Computed values

Crystal  Space group  System  Method  Result  observed
ferroelectric LiNbO₃  -  +0.8% [0001] uniaxial strain  DFT-PBEsol  lattice constant a 5.122 Å; lattice constant c 13.92 Å; density 4.657 g/cm³; mean distance to the nearest neighbour 1.917 Å; shortest distance from Nb to its first shell of neighbours 1.883 Å; longest distance from Nb to its first shell of neighbours 2.118 Å  unstrained LiNbO3 (R3c): a = 5.147, c = 13.856 Å (stoichiometric), density 4.7 g/cm³ (single crystal, Li-deficient)
NbMo2C3  P-62m  at 10 GPa  DFT-r2SCAN  lattice constant a 5.071 Å; lattice constant c 2.816 Å; density 8.497 g/cm³; mean distance to the nearest neighbour 2.192 Å; mean distance from the Mo site to its 6 nearest neighbours 2.184 Å  -
CuPt-ordered Ga2AsSb  R3m  -0.5% uniaxial strain along [0001]  DFT-PBEsol  lattice constant a 4.172 Å; lattice constant c 20.34 Å; density 5.463 g/cm³; mean distance to the nearest neighbour 2.500 Å; shortest distance from As to its first shell of neighbours 2.445 Å; longest distance from As to its first shell of neighbours 2.521 Å  -
NaCr₃Al₄O₁₂  R-3, #148  -  PBE+U  lattice constant a 10.37 Å; lattice constant c 6.071 Å  -